According to HSE06, Sc<sub>3</sub>N<sub>2</sub> (P-3m1, no. 164) ((0001) biaxial strain, ε = +0.5%) (remark: without LO-TO splitting) has an ω<sub>max</sub>(Γ) of 546 cm⁻¹.
According to r2SCAN, GaAl<sub>2</sub>Sb<sub>3</sub> (C222, no. 21) (remark: without LO-TO splitting) has an ω<sub>max</sub>(Γ) of 334 cm⁻¹.
According to PBEsol, K2PdH2 (I4/mmm) (remark: without LO-TO splitting) has an ω<sub>max</sub>(Γ) of 1699 cm⁻¹.
At the LDA level, ordered InSe<sub>0.75</sub>S<sub>0.25</sub> (R3m, no. 160) (remark: without LO-TO splitting) shows an ω<sub>max</sub>(Γ) of 268 cm⁻¹.